Calculated properties

* trigonal SrSn2Si2 in P-3m1, No. 164: MACE-MPA-0 (machine-learned potential) V/N 26.7 Å^3/atom